DFT results

Q: What does r²SCAN give for the (110) surface plane of Cu2Pt3B (P4332) (slab: large)?
A: The r2SCAN-calculated adsorption energy E_ads for H2O is -0.61 eV, the r2SCAN-calculated adsorption energy E_ads for NH3 is -0.99 eV and the H2O adsorption energy minus NH3 adsorption energy with the r2SCAN meta-GGA functional is 0.39 eV.

Q: What does r²SCAN give for the (001) surface of MoIrPt2 (C2/m)?
A: The r2SCAN-calculated adsorption energy E_ads for H2O is -0.94 eV, the r2SCAN-calculated adsorption energy E_ads for NH3 is -1.36 eV and the H2O adsorption energy minus NH3 adsorption energy with the r2SCAN meta-GGA functional is 0.42 eV.

Task: estimate the r²SCAN result for the (0001) surface of Co3NiIr2 (P-62m).
Answer: r2SCAN-calculated adsorption energy E_ads for H2O -0.47 eV, r2SCAN-calculated adsorption energy E_ads for NH3 -0.85 eV and H2O adsorption energy minus NH3 adsorption energy with the r2SCAN meta-GGA functional 0.38 eV

Task: estimate the r²SCAN result for the (001) surface plane of MoC (Immm) (slab: large).
Answer: r2SCAN-calculated adsorption energy E_ads for H2O -0.25 eV